| Formula | Symmetry | Method | Result |
|---|---|---|---|
| delta-WN | P-6m2 | AM05 | density of states within about 0.2 eV of the Fermi level 0.487 states/eV per atom; mean Fermi velocity 7.385 10⁵ m/s |
| YB2 | I4/mmm | DFT (r2SCAN) | density of states within about 0.2 eV of the Fermi level 0.546 states/eV per atom; mean Fermi velocity 5.354 10⁵ m/s; Drude plasma energy (mean over directions) 5.423 eV; Drude plasma energy (in the basal plane) 4.518 eV; Drude plasma energy (along c) 6.885 eV; resistivity times mean free path, ρλ (mean over directions) 10.03 10⁻¹⁶ Ω m² |